Simulation summary

DFT-PBEsol gives AlCo2Cu5 [C2/m] an average distance from the Co site to its 12 nearest neighbors of 2.521 angstrom.
DFT-r2SCAN gives Co2Pt3Ni2 [Cm] an average distance from the Co site to its 12 nearest neighbors of 2.636 angstrom.
DFT-PBEsol predicts that Ti3Co7 [C2/m] has an average distance from the Co site to its 12 nearest neighbors of 2.513 angstrom.